Calculated properties

## H-covered 4H-SiC(0001) with one adatom bound to each topmost Si, etch step (*C)3Si• + ClF3(g) → (*C)3SiF + ClF2(g) (the dangling bond taking F from ClF3), cell area 0.98 nm²
rev-vdW-DF2//r2SCAN+rVV10 results
remark: not checked against measurements; a structure isn't fully relaxed; on the hexagonally stacked one of this polytype's two terraces
energy of the separated products relative to the separated reactants: -4.34 eV

## amorphous Si<sub>3</sub>N<sub>4</sub> substrate covered with NH<sub>2</sub> at 4.3 per nm² and NH at 4.3 per nm², etch step (*N)2(*NH)Si(NH2) + HCl(g) → (*N)2(*NH)SiCl + NH3(g) (HCl replacing NH2), Si site with initial Si-N bond lengths of 1.71, 1.71, 1.81 and 1.85 Å, cleavage of the 1.71 Å bond, 1.16 nm² surface cell
HSE06-D3(BJ)//r2SCAN+rVV10 results
remark: not checked against measurements; its edge-sharing tetrahedra may be unusually reactive; one patch of a glass that a learned potential made; one site of one small amorphous model; the surface is metastable, as it has a lower form
energy of the separated products relative to the separated reactants: -0.33 eV
reaction energy from separated reactants to adsorbed products: -0.88 eV
energy required to desorb the volatile reaction product: 0.55 eV

## the reaction SiBrCH3* → SiCH3* + Br* on Si-terminated HfSi(210) (axes b < c < a)
RPBE//rev-vdW-DF2 results
remark: not checked against measurements
surface reaction energy ΔE, each adsorbate in its own cell: 0.12 eV

## Al(CH<sub>3</sub>)<sub>2</sub>Cl* → Al(CH<sub>3</sub>)<sub>2</sub>* + Cl* on Al-terminated Al<sub>3</sub>Ta(110) with 17.2 Al/nm² preadsorbed, supercell area of 1.4 nm²
optB88-vdW//rev-vdW-DF2 results
remark: this method puts whole depositions too far uphill
surface reaction energy ΔE, each adsorbate in its own cell: 0.11 eV